decomposition of adsorbed CH₂CH to adsorbed CH₂ and adsorbed CH on Al/Sc-terminated Al₃Sc(111) by optB88-vdW//rev-vdW-DF2 (remark: not checked against measurements) → reaction energy at infinite separation of the adsorbed species -0.39 eV
freestanding (110)-oriented film of rocksalt ZnO (Fm-3m, 9 cation layers thick), no adsorbates by one-shot HSE06 on r2SCAN+rVV10 orbitals and geometries (remark: this method missed its lab check; the k-mesh can miss a band edge) → IP (bulk VBM, average of both sides) 6.60 eV